DFT results

Y₄Se₅ (I4/m, tetragonal) by r2SCAN => D_calc 5.30 g cm⁻³, formation energy with respect to competing phases 9 meV per atom, E_coh 5.38 eV/atom, DOS at EF 0.34 per eV per atom
Si(CN₂)₂ (silicon dicarbodiimide) (Pn3̄m, cubic) by HSE06 => calculated energy gap 5.56 eV
ThCN (C2/m) by r2SCAN+rVV10 => εs 19.0
SrCu2O4 (Cmmm) by r2SCAN => average volume per atom 13.9 Å³ per atom